First-principles data

[HSE06-D3(BJ)//r2SCAN+rVV10 with a ωB97M-V cluster correction] H-terminated Si(100)-(2×1) (one H per dimer atom), etch step (*O)(*Si)(*SiH)SiH + HCl(g) → (*O)(*SiH)SiHCl + *SiH (HCl breaking the Si-Si back bond; O inserted in one of its back bonds), 1.18 nm² cell (remark: r2SCAN+rVV10 missed its lab check on barriers): activation energy Ea with respect to the adsorbed reactant state = 1.56 eV, transition-state energy minus the sum of the isolated reactant energies = 1.38 eV, reverse barrier height = 2.36 eV, effective activation energy Ea,eff (greatest rise from any state to any later state) = 1.56 eV
[HSE06-D3(BJ)//r2SCAN+rVV10 with a ωB97M-V cluster correction] OH-functionalized amorphous SiO2 (4.1 groups/nm²), reaction O-H* + Si2H6 → O-SiH2(SiH3)* + H2 (first ligand exchange), 1.45 nm² cell (remark: r2SCAN+rVV10 missed its lab check on barriers; one patch of a glass that a learned potential made): reaction barrier with respect to the adsorbed initial state = 1.84 eV, energy of the activated complex with the isolated reactants taken as zero = 1.21 eV, Ea,rev (from adsorbed products) = 2.34 eV, overall activation energy (maximum energy increase from any state to any later state, including desorption) = 1.84 eV
[rev-vdW-DF2//r2SCAN+rVV10] hydroxylated α-Al2O3(0001) with 15.3 bridging OH/nm², reaction O-H* + GaMe3 → O-GaMe2* + CH4 (first ligand exchange), 1.37 nm² cell (remark: r2SCAN+rVV10 missed its lab check on barriers): energy barrier measured from the adsorbed state = 1.08 eV, ΔE‡ measured from the infinitely separated reactants = 0.09 eV, activation energy of the reverse reaction starting from the adsorbed products = 1.25 eV, overall activation energy, largest rise from any state to a later one, with desorption included = 1.08 eV
[rev-vdW-DF2//r2SCAN+rVV10] clean Si(001)-2×1, reaction SiH4(g) → SiH3* + H* (dissociative adsorption) at the two atoms of one dimer (bare Ge and bare Ge), 2.36 nm² cell (remark: r2SCAN+rVV10 missed its lab check on barriers): energy barrier measured from the adsorbed state = 0.67 eV, ΔE‡ measured from the infinitely separated reactants = 0.31 eV, activation energy of the reverse reaction = 1.62 eV, ΔE‡_overall, largest rise from any state to a subsequent one = 0.67 eV